Simulation summary

| Formula | Functional | Remark | Result |
|---|---|---|---|
| amorphous Pb37Te63 oxide | r²SCAN | a learned potential made the glass | DC dielectric constant 20.9 |
| amorphous germanium-antimony-tellurium (20 at.% Ge, 19 at.% Sb and 61 at.% Te) | r2SCAN+D3 | a learned potential made the glass | theoretical Eg excluding tail states 0.99 eV |
| a-In₂₈.₄Ge₅.₄Al₅.₁O₆₁.₁ | r2SCAN with HSE06's shift | a learned potential made the glass | RI at 633 nm 2.027 |
| a-Hf₂₂.₁Al₉.₆La₃.₉O₆₄.₄ | r²SCAN | a learned potential made the glass | DC dielectric constant 17.1 |
| a-In₁₇.₁Sn₁₄W₃.₈O₆₅.₁ | r2SCAN+rVV10 | a learned potential made the glass | density 6.788 g/cm3; Young's modulus 97.7 GPa; average cation coordination 5.73; mean nearest-neighbour bond distance 2.088 Å; formation energy -1.83 eV atom⁻¹ |
| nickel-zirconium metallic glass (69 at.% Ni and 31 at.% Zr) | r²SCAN | a learned potential made the glass | density 8.180 g/cm3; mean nearest-neighbour bond distance 2.685 Å; formation energy -0.321 eV atom⁻¹ |
| amorphous Si64Mg27Ca9 oxynitride with 23% N | r²SCAN | a learned potential made the glass | DC dielectric constant 8.81 |
| a-Al₁₅.₁Hf₁₅.₁Ti₅.₇O₆₄.₂ | r²SCAN | a learned potential made the glass | DC dielectric constant 15.3 |